gas-phase reaction Hf(CH3O)3Cp + SiF(OH)(OSiH3)2 → Hf(OSiF(OSiH3)2)(CH3O)3 + CpH, second reactant: a molecular model of a silanol beside a fluoride; surface modeled: silica; ωB97X-D3(BJ); length of the newly formed Hf–O bond in the first product: 1.99 Å; Mayer bond order (MBO) of the newly formed Hf–O bond in the first product: 0.88; Hirshfeld charge of Hf in the first product: 0.86 e; d(H–C) of the new bond in the second product: 1.11 Å; Mayer bond order (MBO) of the newly formed H–C bond in the second product: 0.92
diamond cubic Si (Fd-3m), In on Si's site next to interstitial Fe, charge +1, spin 2, about Cs symmetry, nucleus: Si with 4 Si at 2.35 to 2.40 Å and 1 Fe at 2.74 Å, 2.74 Å from the atom with the most spin, mean of 2 alike; PBEsol on HSE06 geometries (remark: another electronic state than HSE06's; not a gapped ground state in this method; the isotropic part lacks core polarization); isotropic part of the ²⁹Si hyperfine tensor: -3.45 MHz; silicon-29 dipolar hyperfine coupling constant (A∥ − A_iso)/2: -0.75 MHz
clean (001)-oriented slab of monoclinic HfO2, etch step ClF3(g) → ClF (near the surface, with no covalent bond to it) + F (on 1 Hf and 1 O) + F (on 2 Hf) (ClF3 breaking its Cl-F bond), 1.06 nm² cell; RPBE//r2SCAN+rVV10 (remark: not checked against measurements; the surface is metastable, as it has a lower form); reaction energy ΔEr from the isolated reactants to the product: -1.40 eV
CoI2 adsorbed on Co/Si-terminated CoSi(100); rev-vdW-DF2 (remark: this method missed its lab check); E_ads (negative if bound): -4.49 eV; formation energy relative to Co(s), HI(g) and H2(g): -3.41 eV
alpha-quartz SiO2 (P3221), phosphorus-on-oxygen substitution, charge 0, spin 1/2, about C1 symmetry, nucleus: O with 2 Si at 1.61 Å, 2.97 Å from the atom with the most spin; HSE06; isotropic ¹⁷O HFCC: -10.4 MHz; anisotropic ¹⁷O hyperfine coupling constant b (A∥ = a + 2b): -2.18 MHz; oxygen-17 quadrupole coupling constant (QCC): -5.58 MHz; η_EFG: 0.12; local spin population from Voronoi analysis: 0.019 electrons; s-orbital spin population in the atom's PAW sphere: 0.001 electrons
clean Ru(0001), reaction MoO2Br2 → MoOBr2* + O*, 1.01 nm² cell; r2SCAN+rVV10 (remark: not checked against measurements; a structure isn't fully relaxed; other bonds change too); reaction energy before product desorption, relative to the separated reactants, with the surface annealed: -4.02 eV
amorphous form of InGaZnO4, O atom (bonded to 2 In, 1 Ga and 1 Zn; 3.12 Å from the defect) at an O vacancy holding one H (charge -1; as H on metal; the missing O was bonded to 2 Ga and 1 Zn; nearest metals Zn at 1.6 Å, Ga at 1.8 Å, Ga at 1.9 Å, Zn at 3.2 Å and In at 3.3 Å); r2SCAN (remark: such values missed their lab check; a learned potential made the glass; it may ionize in a larger cell; metals trap two of the electrons, and in HSE06 such forms are almost never as stable as charge +1); NQCC C_Q for ¹⁷O: 2.19 MHz; quadrupolar asymmetry: 0.82
Σ11 (554)/(-1-18)[1-10] asymmetric tilt grain boundary in fcc Al; LAK + Landauer transport (remark: the same calculation in r2SCAN missed its lab check); AR: 0.404 fΩ m²; mean electron reflectivity seen from the (554) grain: 34.7 %; mean electron reflectivity seen from the (-1-18) grain: 37.5 %; conductance per area from the Landauer formula: 0.8941 ×10¹⁵ S/m²
clean Co(0001), C atom (in C8H10O2Ru; bonded to 3 C and Ru; one of 2 alike) of the adsorbed product of the step Ru(dmbd)(CO)3 → Ru(dmbd)(CO)2* + CO* (dmbd = 2,3-dimethylbutadiene), coverage 1.19 per nm²; r2SCAN on r2SCAN+rVV10 geometries (remark: the product may have lower forms; a charge-transfer final state, so the main line may lie higher); Bader charge of C with the core hole (hole charge included): -1.21 e; screening electrons gained by the adsorbate with the core hole (Bader count, which overstates charge transfer): 0.88
solution-phase reaction H3PO4 + GeH2(GeH3)2 → P(O)(OH)2(OGeH(GeH3)2) + H2 (solvent: water), undissociated molecules at 1 mol/L in pure water, no explicit solvent; PBE0-D3(BJ)/SMD//B3LYP-D4 (remark: checked against only a few measurements); ΔG of reaction (25 °C): -2.0 kJ/mol
aqueous cleavage of the Si-O bond of SiF3-OSO2OH (a cluster model of SiO2 in sulfuric acid) by water, 3 further explicit waters, in pure water, associative path; B3LYP-D4/C-PCM (remark: this method missed its lab check); free energy rise between the two structures that determine the ωB97M-V barrier (25 °C): 15.3 kJ/mol
amorphous indium-zinc oxide (1:1 In:Zn), O atom (bonded to 1 In and 3 Zn; 3.55 Å from the defect) at interstitial H (charge -1; as a hydroxyl; nearest metals Zn at 2.4 Å, Zn at 2.4 Å, Zn at 2.5 Å, In at 2.7 Å and In at 3.0 Å); HSE06 on r2SCAN geometries (remark: such values missed their lab check; a learned potential made the glass; it may ionize in a larger cell; metals trap two of the electrons, and in HSE06 such forms are almost never as stable as charge +1); NQCC C_Q for ¹⁷O: -1.86 MHz
SiI3CH3(ads) → CH3(ads) + SiI3(ads) on TiSi(210) (Si termination, cell axes b < c < a); r2SCAN+rVV10//rev-vdW-DF2 (remark: the same calculation in rev-vdW-DF2 missed its lab check; an adsorbate has partly split; only an estimate, as no saddle converged; further bonds break past the saddle); transition-state energy relative to the adsorbed reactant: 1.49 eV
Co impurity at the Sigma 11 (113) symmetric tilt boundary about [1-10] in fcc Cu, one solute atom per 0.85 nm²; r2SCAN (remark: not checked against measurements); E_seg^FS (substitutional site in bulk Cu → most stable site on either fracture surface, negative = bound): 0.00 eV
Al(N(CH3)2)I2 adsorbed on Al/Sc-terminated Al3Sc(111); rev-vdW-DF2; intramolecular Al–I bond length of the adsorbed species: 2.75 Å
hydroxylated α-Al2O3(0001), with 15.3 bridging OH per nm², ordered monolayer of the aminosilane C12H29NSi (O-H* + R-SiMe2(NMe2) → O-SiMe2R* + HNMe2, R = octyl), 2.04 molecules per nm², 2 per cell; rev-vdW-DF2 (remark: this kind of calculation missed its lab check); monolayer thickness d between the uppermost atoms of the uncoated substrate and of the molecules, neglecting H: 7.7 Å
R3m-phase InGaZnO4 doped on the In site at Ce/(Ce + In) = 25 at.% (3.1×10²¹ Ce atoms/cm³), crystal with Ga and Zn in separate layers, periodic array of neutral dopants, at the undoped r2SCAN lattice, no spin-orbit coupling; r2SCAN (remark: not checked against measurements; dopant states pin the Fermi level, so the carrier count is an estimate); ΔEV on doping (host-core aligned): 0.001 eV; VBM spectral weight: 98 %; Ce contribution to the valence band maximum: 0.3 %; difference in valence band edge energy between spin channels (minority minus majority): 0.001 eV; doping-induced conduction band edge shift (aligned at the host cores): 0.301 eV; Bloch character retained by the conduction band edge: 87 %
dissociative ionization of gas-phase H2Se by electron impact to give SeH⁺ + H + 2e⁻; r2SCAN-D4//ωB97X-D3(BJ) (remark: not checked against measurements); 0 K thermochemical threshold energy: 13.09 eV
amorphous gallium-zinc oxide (1:1 Ga:Zn), O atom (bonded to 1 Ga and 3 Zn; 3.49 Å from the defect) at interstitial H (charge +1; as a hydroxyl; nearest metals Ga at 2.4 Å, Ga at 2.5 Å, Ga at 2.5 Å, Zn at 2.6 Å and Zn at 2.7 Å); LAK on r2SCAN geometries (remark: such values missed their lab check; a learned potential made the glass); NQCC C_Q for ¹⁷O: 2.46 MHz
gas-phase reaction MoO2Cl2 + H2 → MoO2HCl + HCl; ωB97M-V//PBE0-D3(BJ) (remark: not checked against measurements); enthalpy of reaction at 298 K: 112.6 kJ/mol; reaction Gibbs energy, ΔrG, at T = 298 K and p = 1 bar: 103 kJ/mol; reaction Gibbs energy, ΔrG, at T = 500 K and p = 1 bar: 96 kJ/mol; reaction Gibbs energy, ΔrG, at T = 700 K and p = 1 bar: 91 kJ/mol
amorphous In-Ga oxide (In:Ga = 1:1), O atom (bonded to 3 In and 1 Ga at 1.93 to 2.25 Å), defect-free, quenched sample 3; LAK on r2SCAN geometries (remark: such values missed their lab check; a learned potential made the glass); NQCC C_Q for ¹⁷O: 2.54 MHz
the gas-phase reaction SiH3(OMe) → SiH4 + HCHO; r2SCAN-D4//PBE0-D3(BJ) (remark: not checked against measurements); enthalpy of reaction at 298 K: 173.1 kJ/mol
PSG with a 1:8 P:Si atomic ratio (modeled as Si32P4O74), reaction P=O + NH3 → P(NH2)-OH of one molecule with one P=O bond, at one 1.46 Å bond picked as typical, with the attacked P bonded to O at 1.46, O at 1.55, O at 1.57 and O at 1.57 Å, and the double bond's O to 1 P; rev-vdW-DF2 on r2SCAN+rVV10 geometries (remark: barely checked against measurements; the glass is a bond-switching model; probably about 0.2 eV too low, to judge by coupled cluster on molecules); saddle-point energy (isolated molecule + pristine glass taken as zero): 1.32 eV
rutile-type TiO2 with 1 Ca on the Ti sublattice and 2 F on the O sublattice per 8-formula-unit cell, lowest arrangement found, stress-free, space group P1, the ideal rutile cell's axes a ≤ b; LDA (remark: the same calculation in PBEsol on the r2SCAN+rVV10 structure missed its lab check); electronic dielectric constant along a: 6.07; ε∞ along b: 5.96; high-frequency dielectric constant along c: 6.87
the reaction cyclo[C(CH3)(O)CHCHCHCH]* → (MeCp)* + O* on Ir(111); rev-vdW-DF2; d(C–O) at the transition state for the bond being cleaved: 1.96 Å; absolute value of the transition-state imaginary frequency, frozen slab: 316 1/cm; Bader charge on the adsorbate in the transition state (net): -0.67 e; E_ZPE(TS) − E_ZPE(IS): -0.05 eV
cyclo[CCCCHCHCH] surface species on rhodium (211); rev-vdW-DF2; net charge of the adsorbed species by Bader analysis: -0.47 e; work-function difference between the surface with and without the adsorbate, one adsorbate per 1.07 nm²: -0.49 eV; harmonic ν_max of the adsorbate: 3091 1/cm
(110) facet of MgF2, reaction Mg* + 2 F* + HI(g) → Mg vacancy + MgFI(g) + HF(g) at a top Mg atom (originally bonded to 5 F), 1.58 nm² cell; RPBE//r2SCAN+rVV10 (remark: r2SCAN+rVV10 missed its lab check on which materials etch); overall reaction energy per atom removed: 4.12 eV
gas-phase reaction Fe(thd)2 → Fe(thd) + thd, thd: 2,2,6,6-tetramethyl-3,5-heptanedionato; ωB97M-V//PBE0-D3(BJ) (remark: not checked against measurements; a ground state's spin is unsure); bond strength as the dissociation enthalpy at T = 298 K: 485.9 kJ/mol; reaction Gibbs energy, ΔrG, at T = 298 K and p = 1 bar: 417 kJ/mol; reaction Gibbs energy, ΔrG, at T = 500 K and p = 1 bar: 367 kJ/mol; reaction Gibbs energy, ΔrG, at T = 700 K and p = 1 bar: 318 kJ/mol
ZnSe, iron-on-zinc substitution; r2SCAN; shortest Fe–Se separation, defect charge +1: 2.42 Å; Fe dopant offset from the lattice site at q = +1: 0.02 Å; shortest Fe–Se separation, defect charge 0: 2.46 Å; Fe dopant offset from the lattice site at q = 0: 0.03 Å; shortest Fe–Se separation, defect charge -1: 2.43 Å; Fe dopant offset from the lattice site at q = -1: 0.02 Å
clean Si-Co-Si trilayer-terminated CoSi2(111), B atom (in BCl2; bonded to 2 Cl, and to Co of the surface) of reacted BCl3 (split into BCl2 (on Co and Si) and Cl (on Co and Si)), coverage 0.91 per nm²; r2SCAN+rVV10 (remark: other products may be lower); minimum B–Cl bond length: 1.78 Å; longest B–Cl bond length: 1.90 Å; d(B–Co_surf): 1.94 Å; z − z(top heavy atom of the adsorbate-free surface): 1.4 Å
CO adsorbed on bare TiN(100), coverage 0.86 per nm², intact; vdW-DF2 (remark: the same calculation in r2SCAN+rVV10 missed its lab check); adsorption energy E_ads (negative = exothermic): -0.75 eV
5-cation-layer unsupported (101) slab of anatase TiO2 (space group I41/amd), bare; r2SCAN+rVV10 (remark: not checked against measurements); E_surf (mean of both faces): 0.85 J/m²; size of the vacuum-level shift from one face to the other: 0.01 eV